First-principles data

Mn₇NiN₂ (P4/mmm)
functional: BEEF-vdW
remark: doubtful
calculated band gap: 0.0 eV

C₄H₆N₆Se₃ (C2/c)
functional: PBEsol+D3(BJ)
calculated band gap: 1.3 eV

Sr₂Mg₅Si₃ (P4mm)
functional: BEEF-vdW
calculated band gap: 0.0 eV

In₄GaSb₂As₃ (Cm), under biaxial strain of +1% in the (100) plane, other dimensions fixed
functional: BLYP
calculated band gap: 0.0 eV

cadmium aluminum oxide (CdAl₂O₄) (P2₁/m)
functional: SCAN
calculated band gap: 3.1 eV

Cd₄La₃YPd₈ (R3̄m)
functional: r2SCAN meta-GGA
calculated band gap: 0.0 eV

silver antimony disulfide (AgSbS₂) (P4mm)
functional: DFT (PBEsol)
calculated band gap: 0.0 eV
expt.: AgSbS2 (phase not stated): band gap 1.72 eV

Zr₃NO (R3̄), sheared by +3.38% between the [11̄00] and [0001] axes
functional: HSE06 hybrid DFT
calculated band gap: 0.0 eV

BaSrAl4S8 (C222), +2% biaxial strain in the (100) plane, other dimensions held
functional: TPSSh
calculated band gap: 4.8 eV

MnZn (P4/mmm), in the MnAl lattice
functional: HSE06 hybrid DFT
calculated band gap: 0.0 eV

RuCoGe₂Si₂ (R3̄m)
functional: HSE06 hybrid DFT
calculated band gap: 0.0 eV

Pb4Sn3S2Te5 (Cm)
functional: HSE06 hybrid DFT
calculated band gap: 0.4 eV